First-principles data

BaTaSbO6 in F-43m, on the lattice of SrTaSbO6
functional: GGA-PBEsol
static relative permittivity: 19

Pb2ZrHfO6 in Amm2, #38
functional: PBE+rVV10L
calculated Eg: 2.6 eV

chair graphane (CH), shear strain of +1.5% between the [11-20] and [1-100] directions
functional: HSE06@PBE
calculated Eg: 4.8 eV

B1 CsBr, under 2 GPa pressure
functional: DFT-LDA
cell volume per atom: 40 Å3/atom

Sr3Mg3N4 in P2/m, #10
functional: r2SCAN meta-GGA
cell volume per atom: 18 Å3/atom

HfZrO4 in P-4m2, -1.5% uniaxial strain along [001]
functional: PET-OMAD-S (machine-learned potential)
frequency of the lowest Γ-point optical mode (negative values denote imaginary frequencies): 109.1 cm^-1

Hf3ZrSe8 in P-1, #2
functional: PET-MAD-S 1.6+D3(BJ) (machine-learned potential)
E_form: -1.6 eV atom⁻¹

SnMoTe4, nanosheet
functional: SevenNet-0 (machine-learned potential)
remark: without LO-TO splitting
highest Γ-point phonon frequency: 171 cm^-1